## AlNaTe<sub>2</sub> (I-42d, #122)
r²SCAN results
average volume per atom: 34 Å3/atom

## Nb<sub>2</sub>Ta<sub>3</sub>TiC<sub>6</sub> (P3m1, #156)
MACE-MPA-0 (machine-learned potential) results
lowest zone-center optical phonon frequency (negative if imaginary): 78.87 cm-1